DFT results

Within LAK on r²SCAN geometries, an In atom (bonded to 6 O; 3.64 Å from the defect) at two interstitial H from a split H2 (charge 0; as one H on metal and a hydroxyl; the metals nearest to either H are In at 1.8 Å, Zn at 2.3 Å, Zn at 2.4 Å, In at 2.8 Å and In at 2.8 Å) in amorphous In-Zn-O with In:Zn = 5:1 (remark: such values missed their lab check, which had only other elements; a learned potential made the glass) is found to have a quadrupole coupling constant C_Q of ¹¹⁵In of 116 MHz.
Within r²SCAN+rVV10, the reaction Si-O + NH3 → Si-NH2 + H-O of one molecule with one Si-O bond in Y2Si2O7 in the amorphous state (attack at the Si of one SiO4 unit, 1.67 Å bond taken as typical, leaving O shared by 2 Si with a bridging angle of 123°) (remark: this method missed its lab check on reaction energies; a learned potential made the glass; other bonds change too; the search is unsure in glasses with a metal) is found to have a net reaction energy E_rxn (reference: molecule in vacuum and empty glass matrix, negative values favorable) of 1.21 eV.